{"compound": "gas-phase dissociative ionization e⁻ + CMe2 → CMe + CH3⁺ + 2 e⁻", "method": "r2SCAN-D4//ωB97X-D3(BJ)", "remark": "not checked against measurements; a ground state's spin is unsure", "0 K thermochemical limit for the reaction [eV]": 13.44}
{"compound": "the gas-phase ion-pair formation e⁻ + TaF(OH) → Ta(OH)⁺ + F⁻ + e⁻", "method": "ωB97M-V//ωB97X-D3(BJ)", "remark": "not checked against measurements; a ground state's spin is unsure", "0 K thermochemical limit for the reaction [eV]": 10.15}
{"compound": "the gas-phase dissociative electron attachment e⁻ + ZnMePh → ZnPh + CH3⁻", "method": "r2SCAN-D4//ωB97X-D3(BJ)", "remark": "not checked against measurements", "0 K thermochemical limit for the reaction [eV]": 3.06}
{"compound": "gas-phase dissociative electron attachment e⁻ + In(NMe2)2 → In(NMe2) + NMe2⁻", "method": "PBE0-D3(BJ)//ωB97X-D3(BJ)", "remark": "not checked against measurements", "0 K thermochemical limit for the reaction [eV]": 0.19}
{"compound": "gas-phase dissociative ionization e⁻ + tBuOH → OtBu + H⁺ + 2 e⁻", "system": "parent molecule: tert-butanol", "method": "CCSD(T)//ωB97X-D3(BJ)", "0 K thermochemical limit for the reaction [eV]": 18.13}
{"compound": "the gas-phase ion-pair formation e⁻ + TiCl3(OAc) → TiCl3⁻ + OAc⁺ (rearranged) + e⁻", "method": "B2GP-PLYP-D3(BJ)//ωB97X-D3(BJ)", "remark": "not checked against measurements", "0 K thermochemical limit for the reaction [eV]": 9.83}
{"compound": "gas-phase dissociative electron attachment e⁻ + EtOH → OEt⁻ + H", "system": "parent molecule: ethanol", "method": "B2GP-PLYP-D3(BJ)//ωB97X-D3(BJ)", "remark": "not checked against measurements", "0 K thermochemical limit for the reaction [eV]": 2.70}
{"compound": "dissociative (e,2e) reaction of gas-phase HfCl₄(OH₂) leading to neutral HfCl₃(OH₂) and the Cl⁺ ion", "method": "PBE0-D3(BJ)//ωB97X-D3(BJ)", "remark": "not checked against measurements", "0 K thermochemical limit for the reaction [eV]": 18.07}
{"compound": "gas-phase dissociative electron attachment e⁻ + Ru(Me-amd)2(CO)2 → Ru(Me-amd)(CO)2⁻ + Me-amd", "system": "Me-amd: N,N'-dimethylacetamidinato", "method": "B2GP-PLYP-D3(BJ)//ωB97X-D3(BJ)", "remark": "not checked against measurements", "0 K thermochemical limit for the reaction [eV]": 1.16}
{"compound": "reaction ReF₂(g) + e⁻ → ReF⁻(g) + F(g)", "method": "CCSD(T)//ωB97X-D3(BJ)", "remark": "not checked against measurements", "0 K thermochemical limit for the reaction [eV]": 4.01}
{"compound": "gas-phase ion-pair formation e⁻ + AsH2(tBu) → AsH2⁻ + tBu⁺ + e⁻", "method": "B2GP-PLYP-D3(BJ)//ωB97X-D3(BJ)", "remark": "not checked against measurements", "0 K thermochemical limit for the reaction [eV]": 7.97}
{"compound": "the gas-phase ion-pair formation e⁻ + Rh(OMe)2 → Rh(OMe)⁺ (rearranged) + OCH3⁻ + e⁻", "method": "r2SCAN-D4//ωB97X-D3(BJ)", "remark": "not checked against measurements", "0 K thermochemical limit for the reaction [eV]": 8.99}
{"compound": "gas-phase DEA reaction e⁻ + SeO → Se⁻ + O", "method": "PBE0-D3(BJ)//ωB97X-D3(BJ)", "remark": "not checked against measurements", "0 K thermochemical limit for the reaction [eV]": 2.39}
{"compound": "electron-induced heterolytic cleavage SiFBr → SiBr⁺ + F⁻ in the gas phase", "method": "r2SCAN-D4//ωB97X-D3(BJ)", "remark": "not checked against measurements", "0 K thermochemical limit for the reaction [eV]": 10.31}
{"compound": "dissociative electron ionisation of an isolated ReO(OH) molecule into ReO⁺, neutral OH and 2 outgoing electrons", "method": "r2SCAN-D4//ωB97X-D3(BJ)", "remark": "not checked against measurements; a ground state's spin is unsure", "0 K thermochemical limit for the reaction [eV]": 13.48}
{"compound": "reaction MoHCl₄(g) + e⁻ → MoCl₄⁻(g) + H(g)", "method": "B2GP-PLYP-D3(BJ)//ωB97X-D3(BJ)", "remark": "not checked against measurements", "0 K thermochemical limit for the reaction [eV]": -1.38}
{"compound": "the gas-phase ion-pair formation e⁻ + Fe(chd)(CO)2 → Fe(CO)2⁻ + chd⁺ + e⁻", "system": "chd: 1,3-cyclohexadiene", "method": "PBE0-D3(BJ)//ωB97X-D3(BJ)", "remark": "not checked against measurements; the double hybrid and the other functionals disagree; a ground state's spin is unsure", "0 K thermochemical limit for the reaction [eV]": 8.57}
{"compound": "dissociative electron ionisation of an isolated ZrCl₂(OH) molecule into ZrCl₂⁺, neutral OH and 2 outgoing electrons", "method": "r2SCAN-D4//ωB97X-D3(BJ)", "remark": "not checked against measurements", "0 K thermochemical limit for the reaction [eV]": 12.79}
{"compound": "the gas-phase dissociative ionization e⁻ + C2F5CH2OH → CF3CFCH2OH + F⁺ + 2 e⁻", "system": "parent molecule: 2,2,3,3,3-pentafluoro-1-propanol", "method": "PBE0-D3(BJ)//ωB97X-D3(BJ)", "0 K thermochemical limit for the reaction [eV]": 22.29}
{"compound": "dissociative (e,2e) reaction of gas-phase RhOBr leading to neutral RhBr and the O⁺ ion", "method": "B2GP-PLYP-D3(BJ)//ωB97X-D3(BJ)", "remark": "not checked against measurements", "0 K thermochemical limit for the reaction [eV]": 17.69}
{"compound": "gas-phase dissociative electron attachment e⁻ + SH(NMe2) → SH⁻ + NMe2", "method": "r2SCAN-D4//ωB97X-D3(BJ)", "remark": "not checked against measurements", "0 K thermochemical limit for the reaction [eV]": 0.06}
{"compound": "gas-phase dissociative electron attachment e⁻ + SnMe(OMe) → Sn(OMe) + CH3⁻", "method": "CCSD(T)//ωB97X-D3(BJ)", "remark": "not checked against measurements", "0 K thermochemical limit for the reaction [eV]": 2.44}
{"compound": "electron-induced heterolytic cleavage CBrI₃ → CBrI₂⁺ + I⁻ in the gas phase", "method": "ωB97M-V//ωB97X-D3(BJ)", "remark": "not checked against measurements", "0 K thermochemical limit for the reaction [eV]": 6.24}
{"compound": "gas-phase dissociative electron attachment e⁻ + SiMe(OMe)2 → SiMe(OMe)⁻ + OCH3", "method": "ωB97M-V//ωB97X-D3(BJ)", "remark": "not checked against measurements", "0 K thermochemical limit for the reaction [eV]": 3.13}
{"compound": "the gas-phase dissociative ionization e⁻ + SiOBr2 → SiBr2⁺ + O + 2 e⁻", "method": "PBE0-D3(BJ)//ωB97X-D3(BJ)", "remark": "not checked against measurements", "0 K thermochemical limit for the reaction [eV]": 14.42}
{"compound": "reaction GeClI₂(g) + e⁻ → GeI₂(g) + Cl⁻(g)", "method": "B2GP-PLYP-D3(BJ)//ωB97X-D3(BJ)", "remark": "not checked against measurements", "0 K thermochemical limit for the reaction [eV]": -1.32}
{"compound": "reaction SbH₂(g) + e⁻ → SbH⁻(g) + H(g)", "method": "CCSD(T)//ωB97X-D3(BJ)", "remark": "not checked against measurements", "0 K thermochemical limit for the reaction [eV]": 1.35}
{"compound": "gas-phase dissociative electron attachment e⁻ + RuCpEt(CO) → RuCp(CO) + C2H5⁻", "method": "ωB97M-V//ωB97X-D3(BJ)", "remark": "not checked against measurements", "0 K thermochemical limit for the reaction [eV]": 3.20}
{"compound": "gas-phase dissociative ionization e⁻ + AlF3(OMe2) → AlF3⁺ + Me2O + 2 e⁻", "method": "r2SCAN-D4//ωB97X-D3(BJ)", "remark": "not checked against measurements", "0 K thermochemical limit for the reaction [eV]": 15.30}
{"compound": "gas-phase dissociative electron attachment e⁻ + HfCp(OH) → Hf(OH) + Cp⁻", "method": "r2SCAN-D4//ωB97X-D3(BJ)", "remark": "not checked against measurements", "0 K thermochemical limit for the reaction [eV]": 2.65}
{"compound": "the gas-phase ion-pair formation e⁻ + SiH2(SMe2) → SiH(SMe2)⁺ + H⁻ + e⁻", "method": "B2GP-PLYP-D3(BJ)//ωB97X-D3(BJ)", "remark": "not checked against measurements", "0 K thermochemical limit for the reaction [eV]": 8.88}
{"compound": "gas-phase dissociative ionization e⁻ + LaMeCl2 → LaCl2⁺ + CH3 + 2 e⁻", "method": "B2GP-PLYP-D3(BJ)//ωB97X-D3(BJ)", "remark": "not checked against measurements", "0 K thermochemical limit for the reaction [eV]": 8.61}